Computed values

Formula & Symmetry & experimental value & Method & Remark & Calculated band gap [eV] \\
\hline
TiMnPtGa & F-43m, #216 & - & hybrid DFT (HSE06) & - & 0.00 \\
LiZr$_2$N$_3$ & Immm, #71 & - & hybrid DFT (HSE06) & - & 1.60 \\
Cs$_3$Ag$_2$NiCl$_9$ & P-3m1, #164 & - & hybrid DFT (HSE06) & - & 0.00 \\
Cs$_3$InCl$_4$ & Cmcm, #63 & - & hybrid DFT (HSE06) & - & 3.95 \\
Sr2AlSbO6 & Fm-3m & - & GW (G0W0@r2SCAN) & - & 5.06 \\
BaLaCuS$_3$ & Pnma, #62 & - & hybrid DFT (HSE06) & - & 1.92 \\
Tm$_2$S$_2$ICl & Pmm2, #25 & - & hybrid DFT (HSE06) & 4f levels left out & 3.49 \\
ZrO$_2$ & Pnma, #62 & ZrO2 (phase not stated): band gap 5.8 eV (indirect) & hybrid DFT (HSE06) & - & 5.80 \\
KGaTi$_2$O$_6$ & C2/c, #15 & - & hybrid DFT (HSE06) & - & 5.16 \\
Rb$_2$WI$_2$Cl$_4$ & I4/mmm, #139 & - & hybrid DFT (HSE06) & - & 1.40 \\
PuSeI & Pmmn, #59 & - & r2SCAN+rVV10 & - & 0.67 \\
GdAs & Fm-3m & - & r2SCAN+rVV10 & - & 0.00 \\
Hf2ON2 & P1 & - & hybrid DFT (HSE06) & - & 3.42 \\
AgMnI4 & I-4 & - & hybrid DFT (HSE06) & - & 0.00 \\
Mn$_2$FeRh$_9$ & P4/mmm, #123 & - & DFT (r2SCAN) & - & 0.00 \\
BaPd$_2$F$_{11}$ & I4/mcm, #140 & - & hybrid DFT (HSE06) & - & 0.19 \\